Simulation summary

Q: What does HSE06 give for Ca2MoSeO8 in I-4 (+3.6% shear strain between [110] and [001])?
A: The calculated band gap is 5.53 eV.

Task: estimate the HSE06 result for CdZnSeTe in P4/nmm, tetragonal.
Answer: calculated band gap 0.00 eV

Task: estimate the TASK result for NaInGa4Se8 in P-42m.
Answer: calculated band gap 1.81 eV

Q: What does LDA give for In3NAsSb in Cm, monoclinic (Cm ordered phase, 33% dissimilar pairs)?
A: The calculated band gap is 0.00 eV.

Task: estimate the LDA result for lead carbonate in Pmmn, orthorhombic.
Answer: calculated band gap 2.95 eV
When PbCO3 (Pnma) is measured, the band gap is 4.4 eV.

Task: estimate the HSE06 result for Ag2Ga2SSe3 in P1 (P1 order with 67% unlike pairs).
Answer: calculated band gap 1.67 eV

Task: estimate the HSEsol result for Ba2Pt3CuSn4 in P-4m2, tetragonal (under 1 GPa).
Answer: calculated band gap 0.00 eV

Task: estimate the HSE06+D3 result for C4H8N2O2Se in P-1 (at 4.5 GPa).
Answer: calculated band gap 3.02 eV

Task: estimate the PBEsol result for HfCoNiSi2 in Cccm, orthorhombic ((001)-plane biaxial strain: +1.2%).
Answer: calculated band gap 0.00 eV

Task: estimate the HSE06 result for Gd2B3C2 in Cmmm.
Answer: calculated band gap 0.00 eV

Task: estimate the r²SCAN result for Ca2Zn4AlGa3 in C222, orthorhombic.
Answer: calculated band gap 0.00 eV

Q: What does HSE06 give for L12 FePd3 (ferromagnetic order)?
A: The calculated band gap is 0.00 eV.
When FePd3 (Pm-3m) is measured, the band gap is 0 eV (a metal, no gap).

Task: estimate the r²SCAN result for Zr3In2Ga in P4/mmm, tetragonal (uniaxial strain ε = -1.5% along [100]).
Answer: calculated band gap 0.00 eV

Q: What does r²SCAN give for RbPbGeO3F in P-6m2, hexagonal (same cell size and shape as CsPbGeO3F)?
A: The calculated band gap is 3.40 eV.

Q: What does r²SCAN give for Ca3YNP2 in Immm, orthorhombic (uniaxial strain ε = +0.75% along [001])?
A: The calculated band gap is 0.92 eV.

Q: What does AK13 give for SOI2 in P21/m, monoclinic?
A: The calculated band gap is 1.36 eV.